rhombohedral Ta₂CSi in R3̄m, no. 166 by PET-OMAD-S (machine-learned potential) => heat of formation -0.5 eV per atom
TiSi2N4 in I-42d by PET-OMat-S (machine-learned potential) => heat of formation -1.1 eV per atom
trigonal Nb₃Ti₃C₄ in P3̄m1, no. 164 by vdW-DF (remark: doubtful: it includes the strain energy of another functional's geometry) => heat of formation -0.6 eV per atom
monoclinic CSi₃O₈ in C2/m, no. 12 by r²SCAN+D3(BJ) => heat of formation -2.0 eV per atom